DFT results

Within PBEsol, hexagonal BiTeF (P63mc, #186) (remark: without LO-TO splitting) is found to have a top zone-centre optical mode of 212 1/cm.
Within PET-OMAD-S+D3(BJ) (machine-learned potential), ZrTiSnS6 (P3m1) (remark: without LO-TO splitting) is found to have a top zone-centre optical mode of 372 1/cm.
Within r2SCAN+D3(BJ), trigonal TiHf2Se3Te3 (P3m1, #156) (at 2 GPa) is found to have a density of states within about 0.2 eV of the Fermi energy of 0.241 states/eV per atom.
Within r²SCAN, InGa2P2As (I-4m2) (+3.6% biaxial strain in the (001) plane, other dimensions held) is found to have a calculated energy gap of 0.69 eV.
Within GW (G₀W₀@PBEsol), Cs4Cu4Te3Se (Cm) (-3% uniaxial strain along [100]) is found to have a calculated energy gap of 2.47 eV.
Within PBEsol, trigonal CdLiKS2 (P3m1, #156) (remark: without LO-TO splitting) is found to have a top zone-centre optical mode of 343 1/cm.
Within LDA, rhombohedral Cr2NbC2 (R-3m, #166) (+1.5% uniaxial deformation along [1-100]) is found to have a density of states within about 0.2 eV of the Fermi energy of 0.876 states/eV per atom, a strain energy per atom of 2.881 meV/atom and an axial stress under uniaxial loading (tensile positive) of 5.774 GPa.
Within optB88-vdW, NiCoSi2 (P21) is found to have a density of states within about 0.2 eV of the Fermi energy of 0.402 states/eV per atom.